AgPtAsS2 [Cmc21] was studied in r2SCAN meta-GGA, where its shear modulus equals 25 GPa and its Young's modulus equals 68 GPa.
thorium titanium oxide (ThTiO₄) [I4₁/a] was studied in r2SCAN+rVV10, where its shear modulus equals 40 GPa and its Young's modulus equals 111 GPa.
Cu4In3AlSe8 [P1] was studied in r2SCAN meta-GGA, where its shear modulus equals 25 GPa and its Young's modulus equals 67 GPa.
Sc3MgC [Pm-3m] was studied in r2SCAN meta-GGA, where its shear modulus equals 65 GPa and its Young's modulus equals 157 GPa.
bismuth indium tungsten oxide (Bi₁₂In₃WO₂₈) [P1] was studied in r2SCAN meta-GGA, where its shear modulus equals 45 GPa and its Young's modulus equals 116 GPa.
rubidium manganese gallium fluoride (RbMnGaF₆) [P312] was studied in r2SCAN meta-GGA, where its shear modulus equals 14 GPa and its Young's modulus equals 37 GPa.
Within r2SCAN meta-GGA, Be₂GeSiN₄ [I4̄] is found to have a shear modulus of 170 GPa and a Young's modulus of 407 GPa.
barium aluminum telluride (BaAl₂Te₄) [P4/nbm] was studied in r2SCAN+rVV10, where its shear modulus equals 16 GPa and its Young's modulus equals 40 GPa.
Within r2SCAN+rVV10, KTl(CN)4 [I41/a] is found to have a shear modulus of 5 GPa and a Young's modulus of 14 GPa.
Ag₈Cd₁₅PdAl₈O₃₂ [C2] was studied in r2SCAN meta-GGA, where its shear modulus equals 21 GPa and its Young's modulus equals 58 GPa.
hafnium tin nitride (Hf₃SnN) [Cmcm] was studied in r2SCAN meta-GGA, where its shear modulus equals 59 GPa and its Young's modulus equals 158 GPa.
Within r2SCAN meta-GGA, Ca₃NCl₃ [P2₁/m] is found to have a shear modulus of 24 GPa and a Young's modulus of 60 GPa.
the Ti-Ta-Nb compound TiTa₃Nb₂ [Cmmm] was studied in r2SCAN meta-GGA, where its shear modulus equals 43 GPa and its Young's modulus equals 119 GPa.
the Eu-Rh compound Eu₃Rh [Pnma] was studied in r2SCAN meta-GGA, where its shear modulus equals 14 GPa and its Young's modulus equals 36 GPa.
Within r2SCAN+U, lithium chromium vanadium oxide (Li₃Cr₂VO₆) [C2/m] is found to have a shear modulus of 85 GPa and a Young's modulus of 211 GPa.
Within r2SCAN meta-GGA, the Ho-Th-Co compound HoThCo₄ [Pmmm] is found to have a shear modulus of 38 GPa and a Young's modulus of 103 GPa.